Calculated properties

| crystal | case | theory | remark | result |
|---|---|---|---|---|
| SiO2(101) (α-cristobalite, single SiOH: 4.9 nm⁻²) | C atom (in C6H16NSi; bonded to 3 H and C; one of 2 alike) of the adsorbed product of the step O-H* + SiMe3(NEt2) → O-SiMe2(NEt2)* + CH4, coverage 0.61 per nm² | r2SCAN on r2SCAN+rVV10 geometries | the product may have lower forms | initial-state Bader charge of C (no core hole) 0.00 e; Bader atomic charge q(C) in the core-hole final state, hole charge counted -1.09 e; change in adsorbate Bader electron population from the ground state to the core-hole state (overestimates electron transfer) 0.06; range of initial-state C 1s core-level shifts among like atoms (max − min) 0.30 eV |
| bare Ru(0001) | C atom (bonded to 2 H and C, and to 2 Ru of the surface; one of 2 alike) of intact adsorbed C2H4, coverage 0.99 per nm² | r2SCAN on r2SCAN+rVV10 geometries | - | initial-state Bader charge of C (no core hole) -0.28 e; Bader atomic charge q(C) in the core-hole final state, hole charge counted -1.16 e; change in adsorbate Bader electron population from the ground state to the core-hole state (overestimates electron transfer) 0.79 |